DFT results

| crystal | space group | case | functional | isotropic ¹³C hyperfine coupling constant [MHz] | dipolar ¹³C hyperfine coupling constant T (A∥ = a$_{iso}$ + 2T) [MHz] | site spin magnetisation (Voronoi-cell integration) [electrons] |
|---|---|---|---|---|---|---|
| C | Fd$\bar{3}$m | O$_{\mathrm{C}}$–N$_{\mathrm{C}}$, charge 0, spin 1/2, about Cs symmetry, nucleus: C with 4 C at 1.53 to 1.55 Å, 2.33 Å from the atom with the most spin | PBEsol on HSE06 geometries | 26.7 | 2.78 | 0.026 |